Simulation summary

gas-phase ligand exchange between IrH2F4 and BH3 to form IrH3F3 and BH2F by ωB97X-D3(BJ) (remark: a species has a lower, rearranged form) => Ir-F distance (reacting bond in the first reactant) 1.89 Å, Ir-F Mayer bond order (reacting bond in the first reactant) 0.82, Hirshfeld charge on the Ir in the first reactant 0.66 e